DFT results

| Formula | Case | Method | Remark | Reaction energy including product desorption [eV] | Reaction energy excluding product desorption [eV] | E_des(product) [eV] |
|---|---|---|---|---|---|---|
| (110) surface of molybdenum carrying 8.0 F per nm² on the terrace | etch step *MoOF3 + *F → MoOF4(g) (the Mo is an adatom, and takes F from the terrace), lateral cell area of 1.12 nm² | RPBE//r²SCAN+rVV10 | not checked against measurements; the reference surface isn't in its lowest form | 1.32 | 0.30 | 1.02 |